Simulation summary

1. m-hafnium oxide, N<sub>i</sub> center, charge 0, spin 1/2, about C1 symmetry, nucleus: O with 3 Hf at 2.04 to 2.10 Å, 3.7 Å from the atom with the most spin: HSE06 ¹⁷O A<sub>iso</sub> -1.95 MHz, b(¹⁷O) in A∥ = a + 2b -1.20 MHz, oxygen-17 quadrupole coupling constant (QCC) -1.07 MHz, EFG asymmetry parameter η 0.61, spin-up minus spin-down electron count in the atom's Voronoi cell 0.006 electrons, PAW-sphere p spin population of the atom 0.005 electrons
2. zinc oxide, Mn<sub>Zn</sub> center, charge +1, spin 2, about Cs symmetry, nucleus: O with 1 Mn at 1.90 Å and 3 Zn at 2.02 to 2.07 Å, 1.9 Å from the atom with the most spin: r²SCAN on HSE06 geometries (remark: in a test radical the isotropic part was over 25% off the all-electron value) ¹⁷O A<sub>iso</sub> -8.94 MHz, b(¹⁷O) in A∥ = a + 2b 2.59 MHz
3. theta-alumina (C2/m), V<sub>O</sub> center, charge +1, spin 1/2, on the O site with 3 Al at a mean 1.83 Å, about Cs symmetry, nucleus: O with 4 Al at 1.84 to 1.99 Å, 4.19 Å from the atom with the most spin: PBEsol on HSE06 geometries (remark: this charge is never the stable one) ¹⁷O A<sub>iso</sub> -23.7 MHz, b(¹⁷O) in A∥ = a + 2b -3.16 MHz, oxygen-17 quadrupole coupling constant (QCC) -1.71 MHz, spin-up minus spin-down electron count in the atom's Voronoi cell 0.027 electrons
4. alpha-quartz SiO2 (P3221), vacancy of Si, charge -1, spin 1/2, about C1 symmetry, nucleus: O with 2 Si at 1.60 to 1.78 Å, part of the defect, 3.0 Å from the atom with the most spin: r²SCAN on HSE06 geometries (remark: this charge is never the stable one; in a test radical the isotropic part was over 25% off the all-electron value) ¹⁷O A<sub>iso</sub> 0.18 MHz, b(¹⁷O) in A∥ = a + 2b -0.48 MHz
5. β-Ga2O3 (C2/m), F on O's site next to a vacancy of Ga, charge +1, spin 3/2, on the Ga site with 4 O at a mean 1.84 Å and the O site with 3 Ga at a mean 1.91 Å, about Cs symmetry, nucleus: O with 3 Ga at 1.85 to 1.96 Å, 2.53 Å from the atom with the most spin, mean of 2 alike: r²SCAN on HSE06 geometries (remark: the ground state is unsure; in a test radical the isotropic part was over 25% off the all-electron value) ¹⁷O A<sub>iso</sub> -9.73 MHz, b(¹⁷O) in A∥ = a + 2b -6.68 MHz
6. IGZO (P2/m), Si<sub>Ga</sub>-N<sub>O</sub> complex, Ga and Zn ordered in rows, charge +1, spin 1/2, on the O site with 2 Ga and 2 Zn at a mean 2.03 Å, about C1 symmetry, nucleus: O with 1 Si at 1.69 Å and 3 In at 2.27 to 2.32 Å, 2.6 Å from the atom with the most spin: r²SCAN on HSE06 geometries (remark: in a test radical the isotropic part was over 25% off the all-electron value) ¹⁷O A<sub>iso</sub> -10.9 MHz, b(¹⁷O) in A∥ = a + 2b -7.75 MHz